Simulation summary

Q: What does PBEsol on HSE06 geometries give for the ($\mathrm{Sc_{Hf}}$–$\mathrm{V_{O}}$) defect complex in HfZrO$_4$ (HZO) [Pc] (polar orthorhombic phase, Hf and Zr in alternate (001) planes, charge 0, spin 1/2, on the O site with 2 Hf and 1 Zr at a mean 2.11 Å, about C1 symmetry, nucleus: O with 2 Zr at 2.05 to 2.16 Å and 1 Hf at 2.10 Å, 4.84 Å from the atom with the most spin)?
A: The ¹⁷O A$_{iso}$ is -7.55 MHz, the ¹⁷O anisotropic HFCC A$_{aniso}$ (A∥ = A$_{iso}$ + 2A_aniso) is -2.65 MHz, the C$_Q$(¹⁷O) is 1.10 MHz and the spin-up minus spin-down electron count in the atom's Voronoi cell is 0.039 electrons.

Task: estimate the HSE result for the ($\mathrm{Ge_{Al}}$–$\mathrm{O_{i}}$) defect complex in corundum (alumina) (charge 0, spin 1/2, about C1 symmetry, nucleus: O with 1 Ge at 1.84 Å, 1 O at 1.85 Å and 2 Al at 1.90 to 2.02 Å, part of the defect, 1.85 Å from the atom with the most spin) (remark: this charge is never the stable one).
Answer: ¹⁷O A$_{iso}$ -68.5 MHz, ¹⁷O anisotropic HFCC A$_{aniso}$ (A∥ = A$_{iso}$ + 2A_aniso) -77.3 MHz, C$_Q$(¹⁷O) 5.08 MHz, asymmetry parameter of the electric-field-gradient (EFG) tensor 0.35, spin-up minus spin-down electron count in the atom's Voronoi cell 0.429 electrons and s-orbital spin population in the atom's PAW sphere 0.011 electrons

Q: What does PBEsol on HSE06 geometries give for Sr on Hf's site next to a vacancy of O in monoclinic HfO2 [P21/c] (charge -1, spin 1/2, on the O site with 3 Hf at a mean 2.08 Å, about C1 symmetry, nucleus: O with 4 Hf at 2.15 to 2.29 Å, 2.15 Å from the atom with the most spin)?
A: The ¹⁷O A$_{iso}$ is -25.0 MHz, the ¹⁷O anisotropic HFCC A$_{aniso}$ (A∥ = A$_{iso}$ + 2A_aniso) is -2.24 MHz, the C$_Q$(¹⁷O) is -0.97 MHz and the spin-up minus spin-down electron count in the atom's Voronoi cell is 0.019 electrons.

Task: estimate the HSE result for a $\mathrm{Cr_{Sn}}$ center in rutile tin dioxide (charge +1, spin 1/2, about D2h symmetry, nucleus: O with 3 Sn at 2.04 to 2.09 Å, 3.79 Å from the atom with the most spin, mean of 4 alike) (remark: the ground state is unsure).
Answer: ¹⁷O A$_{iso}$ -3.27 MHz, ¹⁷O anisotropic HFCC A$_{aniso}$ (A∥ = A$_{iso}$ + 2A_aniso) -0.78 MHz, C$_Q$(¹⁷O) 6.71 MHz, asymmetry parameter of the electric-field-gradient (EFG) tensor 0.17, spin-up minus spin-down electron count in the atom's Voronoi cell 0.002 electrons and local p-channel spin population (PAW-sphere projection) 0.001 electrons